We ran rVV10 on As2F2O6Ti in No. 164 (remark: doubtful) and found that its effective mass of electrons is 0.81 mₑ.

When KIrS2 in P-3m1 is calculated with HSE06, the effective mass of electrons is 0.44 mₑ.

When CSY2 in No. 160 is calculated with WC (remark: doubtful: the gap is so narrow that the bands may be inverted), the effective mass of electrons is 0.18 mₑ.

When IrSF in P3m1 is calculated with rVV10, the effective mass of electrons is 1.17 mₑ.